With r2SCAN, we obtain for an O atom (bonded to 1 In and 2 Ga; 2.55 Å from the defect) at an O vacancy holding two H (charge 0; as two H on metals; the missing O was bonded to 3 In and 1 Zn; nearest metals Zn at 1.9 Å, In at 2.2 Å, In at 2.2 Å, In at 2.3 Å and Ga at 3.1 Å) in amorphous phase of InGaZnO4 (3 K/ps quench) (remark: such values missed their lab check; a learned potential made the glass) an oxygen-17 quadrupolar coupling C_Q of 5.52 MHz and an asymmetry parameter η of the electric field gradient tensor of 0.55.